At the r²SCAN+rVV10//rev-vdW-DF2 level, the dissociation step *CH3C(O)2CHC(C)O → *CH3C(CH)(O)O + *CCO on the (10-11) facet of Ru (remark: the same calculation in rev-vdW-DF2 missed its lab check) shows an activation energy from the adsorbed reactant of 1.32 eV.

At the optB88-vdW//rev-vdW-DF2 level, MoO(OH)I2* → MoO2I2* + H* on Mo(321) (remark: the same calculation in rev-vdW-DF2 missed its lab check; a bond is so stretched that an adsorbate may be little more than its pieces; the barrier may be far too high, as the path may not begin at the reactant's lowest pose) shows an activation energy from the adsorbed reactant of 0.88 eV.